Calculated properties

Formula; Space group; Method; Net magnetic moment [μB per atom]
orthorhombic Zn2AsN3; Imm2; r2SCAN; 0.0
rhombohedral CaCdS2; R-3m; r²SCAN+rVV10; 0.0
orthorhombic SrCaPbZr3O9; Pnma; r2SCAN; 0.0
orthorhombic Bi2SiO5; Cmc2_1; r²SCAN+rVV10; 0.0